amorphous SiO2 with 4.1 OH per nm², tris(acetylacetonato)iridium adsorbed on a full inhibitor layer of (dimethylamino)trimethylsilane (bound by SiMe3(NMe2) + H* → SiC3H9* + C2H7N; 2.8 per nm²), less one molecule per cell,, 1.45 nm² cell, gas at 10 Pa by transition-state theory on HSE06-D3(BJ)//r2SCAN+rVV10 (remark: not checked against measurements; one patch of a glass that a learned potential made; the slab has a lower form; with estimated vibrations) => lg θ_eq for molecular adsorption at 250 °C, with no reactions considered -7.3
bare Cu(111) surface, bis(ethylcyclopentadienyl)ruthenium adsorbed on a full inhibitor layer of 2,2,6,6-tetramethyl-3,5-heptanedione (enol) (bound by Hthd → C11H19O2* + ½ H2; 1.3 per nm²), 1.48 nm² cell, gas at 10 Pa by transition-state theory on optB88-vdW//r2SCAN+rVV10 (remark: not checked against measurements; the inhibitors move aside, over an unknown barrier; with estimated vibrations) => lg θ_eq for molecular adsorption at 250 °C, with no reactions considered -5.2
a-Si3N4 with an areal density of 4.3 per nm² for NH2 and 4.3 per nm² for NH, bis(ethylcyclopentadienyl)ruthenium adsorbed on a full inhibitor layer of benzotriazole (bound by benzotriazole + NH2* → C6H4N3* + NH3; 3.4 per nm²), 1.16 nm² cell, gas at 10 Pa by transition-state theory on rev-vdW-DF2//r2SCAN+rVV10 (remark: not checked against measurements; one patch of a glass that a learned potential made; the slab has a lower form; with estimated vibrations) => lg θ_eq for molecular adsorption at 250 °C, with no reactions considered -9.2
bare Ru(0001) surface, (1-ethyl-1,4-cyclohexadiene)(ethylbenzene)ruthenium adsorbed on a full inhibitor layer of trimethoxy(propyl)silane (bound by Si(nPr)(OMe)3 → SiC6H15O3* + ½ H2; 1.9 per nm²), 1.57 nm² cell, gas at 10 Pa by transition-state theory on r2SCAN+rVV10 (remark: not checked against measurements; with estimated vibrations) => lg θ_eq for molecular adsorption at 250 °C, with no reactions considered -7.8
bare amorphous Al2O3 substrate, MoCl5 adsorbed on a full inhibitor layer of (dimethylamino)trimethylsilane (bound by SiMe3(NMe2) → SiC4H12N* + CH3*; 0.9 per nm²), 1.11 nm² cell, gas at 10 Pa by transition-state theory on rev-vdW-DF2//r2SCAN+rVV10 (remark: not checked against measurements; one patch of a glass that a learned potential made; with estimated vibrations) => lg θ_eq for molecular adsorption at 400 °C, with no reactions considered -5.3
bare Mo(110) surface, MoO2Cl2 adsorbed on a full inhibitor layer of acetylacetone (enol) (bound by Hacac → C5H7O2* + ½ H2; 3.3 per nm²), 1.54 nm² cell, gas at 10 Pa by transition-state theory on optB88-vdW//r2SCAN+rVV10 (remark: not checked against measurements; the adsorbed precursor is ionized, so this holds only at about one per cell; with estimated vibrations) => lg θ_eq for molecular adsorption at 400 °C, with no reactions considered -7.1
amorphous HfO2 with 6.7×10¹⁴ OH/cm², HfI4 adsorbed on a full inhibitor layer of trimethoxy(propyl)silane (bound by Si(nPr)(OMe)3 + H* → SiC5H13O2* + CH4O; 2.5 per nm²), less one molecule per cell,, 1.19 nm² cell, gas at 10 Pa by transition-state theory on r2SCAN+rVV10 (remark: not checked against measurements; one patch of a glass that a learned potential made; with estimated vibrations) => lg θ_eq for molecular adsorption at 250 °C, with no reactions considered -1.6
clean TiN (100) facet, isopropanol adsorbed, 1.16 nm² cell, gas at 10 Pa by transition-state theory on r2SCAN+rVV10 (remark: not checked against measurements; its electronic state is in doubt) => lg θ_eq for molecular adsorption at 250 °C, with no reactions considered -4.2
bare W(110) surface, (cyclopentadienyl)tris(dimethylamido)hafnium adsorbed on a full inhibitor layer of hexanethiol (bound by HexSH → C6H13S* + ½ H2; 6.1 per nm²), 1.48 nm² cell, gas at 10 Pa by transition-state theory on rev-vdW-DF2//r2SCAN+rVV10 (remark: not checked against measurements; with estimated vibrations) => lg θ_eq for molecular adsorption at 250 °C, with no reactions considered -12.9
amorphous TiO2 with 4.1 OH per nm², butanal adsorbed, 1.46 nm² cell, gas at 10 Pa by transition-state theory on optB88-vdW//r2SCAN+rVV10 (remark: not checked against measurements; one patch of a glass that a learned potential made) => lg θ_eq for molecular adsorption at 250 °C, with no reactions considered -2.5